We ran r2SCAN+rVV10 on the band of the torsion of CH3 bonded to N (mixed with the skeletal bend at N bonded to two C and Si; one mode per cell) at the reacting site after the step Hf-O-H* + SiH(NMe2)3 → Hf-O-SiH(NMe2)2* + HNMe2 (earlier: HfCl4 binds at O-H and loses Cl as HCl, then H2O replaces the grafted group's Cl with OH, releasing HCl (three times)) on (101) surface of α-cristobalite SiO2 with 4.9 Q³ silanols/nm² (1.6 nm² cell) (remark: not checked against measurements; the product may have lower forms) and found that its infrared intensity (per cell, field normal to the surface) is 1.2 km/mol.